Computed values

With HSEsol, we obtain for V3Cr3Ge2 (space group R32) a density of states within about 0.2 eV of the Fermi energy of 0.347 states/eV per atom.